First-principles data

| crystal | symmetry | system | theory | result |
|---|---|---|---|---|
| Mo1 Re1 S2 Se2 | No. 187 | ε$_{biax}$ = +0.5% in the (0001) plane | DFT (LDA) | electronic density of states near the Fermi level (within about 0.2 eV) 0.509 states/eV per atom |
| cubic SrNbO$_{3}$ | - | ε$_{biax}$ = +0.5% in the (001) plane | DFT (r2SCAN) | electronic density of states near the Fermi level (within about 0.2 eV) 0.245 states/eV per atom; strain energy E$_{s}$ 0.664 meV per atom; mean in-plane normal stress in the tension-positive convention 1.893 GPa |